Simulation summary

Calculations on a film, in (110) orientation, of CaLa (slab thickness ca. 10 Å, Miller indices {100} in the underlying cubic lattice, Ba substitution at the outermost Ca positions) with DFT (r2SCAN) yield a WF of 2.46 eV.
Calculations on the (100) surface of ScZrIn in I4mm (6.6 Å film) with DFT (r2SCAN) yield a WF of 3.37 eV.
Calculations on a film, in (110) orientation, of TiNbMnRu (approx. thickness 9 Å, Re instead of the outermost Mn) with DFT (PBEsol) yield a WF of 4.76 eV.
Calculations on a (010) film of Ba3SnCl2 (about 10 Å thick (on the ordered crystal's own axes), with Sr for the outermost Ba) with DFT (PBEsol) yield a WF of 2.68 eV.